Computed values

DFT (PBEsol) predicts that the (11-20) surface of SrCaNI (R-3m, No. 166) (thickness t = 9.6 Å) has an electron affinity of 2.26 eV.

hybrid DFT (HSE06) predicts that a sheet of In6TeS2Se3 (remark: doubtful) has an electron affinity of 4.04 eV.

HSE12 gives the (100) surface of InAlSe2 (I4/mcm) (4.1 Å film) (remark: doubtful: this k-mesh is coarse for a metal) an electron affinity of 5.30 eV.

r2SCAN+D3(BJ) gives the (100) surface of CsKS (P4/nmm, No. 129) (thickness t = 7.6 Å) an electron affinity of 1.05 eV.